Simulation summary

1. polar Pca2₁ HfO₂ with cation-site fractions of 6.25% Al and 6.25% Ta, (001) film at -2% biaxial strain, one quasi-random Hf28Al2Ta2O64 cell, uniform polarization reversal with the polar and spacer layers swapping roles: DFT (PBEsol) (remark: not checked against measurements) switching barrier 81.2 meV per formula unit, energy of the reversed state relative to the start, with the dopants left in place 8.8 meV per formula unit, spontaneous polarization (half the charge switched along c) 57.1 μC/cm²
2. vacancy-compensated ZrO₂:Al (space group Pca21, 6.25 at.% Al on a cation basis, 1.56% of O sites empty, dopants filling neighboring cation planes ⊥ c in turn), stress-free, Zr30Al2O63 cell, uniform polarization reversal with the polar and spacer layers swapping roles: r2SCAN+rVV10 (remark: not checked against measurements) switching barrier 33.1 meV per formula unit, energy of the reversed state relative to the start, with the dopants left in place 25.7 meV per formula unit, spontaneous polarization (half the charge switched along c) 43.1 μC/cm²